Simulation summary

## PdNi2InSb in P3m1, +3% biaxial strain in the (0001) plane, other dimensions held
DFT (PBEsol) results
mean density of states in a window of roughly ±0.2 eV centred on EF: 0.570 states/eV per atom
E_strain: 29.24 meV atom⁻¹
mean in-plane normal stress in the tension-positive convention: 8.923 GPa

## Ti2AuAg in Pmm2
DFT-LDA results
mean density of states in a window of roughly ±0.2 eV centred on EF: 1.303 states/eV per atom
⟨vF⟩: 2.444 10⁵ m/s
spin polarization near the Fermi level: 0.18 %
maximum site-projected spin moment: 0.408 μ_B

## Sn2Mn2Ca in I4/mmm
r2SCAN-L results
remark: not the ground state
mean density of states in a window of roughly ±0.2 eV centred on EF: 0.688 states/eV per atom
spin polarization near the Fermi level: -17.16 %
maximum site-projected spin moment: 2.889 μ_B

## Cr2B in I4/mcm, at 4.5 GPa
LDA (VWN) results
mean density of states in a window of roughly ±0.2 eV centred on EF: 0.882 states/eV per atom

## NiCoZr2 in Amm2, uniaxial strain ∥ [001]: -2%
DFT (PBEsol) results
mean density of states in a window of roughly ±0.2 eV centred on EF: 0.814 states/eV per atom
⟨vF⟩: 3.147 10⁵ m/s
E_strain: 1.268 meV atom⁻¹
σ (uniaxial, tension positive): -1.378 GPa

## Ba2IrAu in R3m, -2.4% biaxial strain in the (0001) plane
mTASK results
remark: doubtful: the average over energy may be far from the value at the Fermi level itself, and can even change the other way
mean density of states in a window of roughly ±0.2 eV centred on EF: 0.562 states/eV per atom

## SnSi7C2 in Cm, +1.6% biaxial strain in the (001) plane
DFT-LDA results
mean density of states in a window of roughly ±0.2 eV centred on EF: 0.043 states/eV per atom

## NiPt2Fe3 in C2/m, external pressure of 6 GPa
HSE06 hybrid DFT results
mean density of states in a window of roughly ±0.2 eV centred on EF: 0.415 states/eV per atom
spin polarization near the Fermi level: -44.42 %
maximum site-projected spin moment: 3.426 μ_B